B1WC run on Ag₄Cu₂AsPSe₈ (space group C2, monoclinic) (remark: doubtful: it includes the strain energy of another functional's geometry) finished: energy of mixing from Ag2CuPSe4 and Ag2CuAsSe4 in the I-4 structure = 0.710 meV/atom